Calculated properties

formula	symmetry	system	method	result
Lu3Au3Bi4	I-43d	-	r2SCAN+rVV10	ΔEf -0.6 eV/atom
Ni4SiP7	R3	(10-11) surface plane, nonmagnetic calculation	DFT (r2SCAN)	E_surf 1.1 J m⁻²
CaTc2Ge2	Imma	-	DFT (r2SCAN)	calculated E_gap 0.0 eV
ZnAlAsTe	R3m	(11-20) surface	r2SCAN+rVV10	E_surf 0.6 J m⁻²
ordered In0.25Ga0.75Se	P6_3mc	-	r2SCAN+rVV10	ΔEf -0.7 eV/atom
Cs6ZnTl6Ge6	R-3	-	DFT-PBEsol	ΔEf -0.1 eV/atom
Na5Cd12In12	I-43m	-	DFT (r2SCAN)	modulus of rigidity 15 GPa; Young's modulus 41 GPa
CdTiN2	Pna2_1	-	DFT (r2SCAN)	ΔEf -0.9 eV/atom
ordered GeSe0.5S0.5	Pmc2_1	(001) surface plane	r2SCAN+rVV10	E_surf 0.3 J m⁻²
Al2CrO6	P4_2/mnm	-	DFT (r2SCAN)	calculated density 4.13 g/cm3; decomposition energy (negative if stable) 163 meV atom⁻¹; atomisation energy per atom 5.50 eV/atom; DOS at EF 0.28 per eV per atom
Cs2Al2GeTeO9	P2_1/m	-	hybrid DFT (HSE06)	calculated min. direct gap 4.99 eV; calculated density 4.75 g/cm3; decomposition energy (negative if stable) 3 meV atom⁻¹
Sc7Ti2TaN10	P2/m	-	DFT (r2SCAN)	polarised reflectance contrast ΔR at 555 nm 4 points
KLi2As	Pmmn	temperature: 300	DFT (r2SCAN)	phonon thermal conductivity along the c axis at 300 K from r2SCAN Boltzmann transport calculations 1.44 W/m-K
Zn2BeSe2Br2	P-4m2	-	a calculation of effective masses (r2SCAN on HSE06's structure, without spin-orbit coupling)	DOS effective mass of electrons mde 0.63 m_0; hole density-of-states effective mass 4.57 m_0; mean hole effective mass mh* 1.61 m_0; minimum interband spacing to the next-higher band over near-edge electron states 0.22 eV; lightest principal electron mass 0.27 m_0; maximum directional electron effective mass 14.68 m_0
SmPd5Ag4	Cmmm	-	DFT (r2SCAN)	ΔEf -0.4 eV/atom
LuCuZnAs2	P3m1	temperature: 900, bands: hse06, carriers: holes, doping: 19	strained cells' stresses (r2SCAN)	P-wave modulus (AMSET input) 144 GPa